Calculated properties

crystal & system & functional & remark & Δ_rH(298 K) [eV] \\
\hline
overall reaction MoO₂I₂(g) + 3 H₂(g) → Mo(s) + 2 H₂O(g) + 2 HI(g) & - & ωB97M-V with measured sublimation enthalpies & this method missed its lab check & -1.25 \\
reaction Ru(acac)3(g) → Ru(s) + 15/4 C2H4(g) + 6 CO(g) + 3/2 CH4(g) & acac: acetylacetonate & ωB97M-V with measured sublimation enthalpies & this method missed its lab check & 5.09 \\
reaction Rh(CH2CHCH2)(CO)2(g) + 21/2 H2O2(g) → Rh(s) + 5 CO2(g) + 13 H2O(g) & - & ωB97M-V with measured sublimation enthalpies & this method missed its lab check & -36.06 \\
the reaction Ir(EtCp)(chd)(g) + 9/2 CH3CH(CH3)OH(g) → Ir(s) + 9/2 CH3C(CH3)O(g) + 13/2 C2H4(g) & chd: 1,3-cyclohexadiene & ωB97M-V with measured sublimation enthalpies & this method missed its lab check & 4.18 \\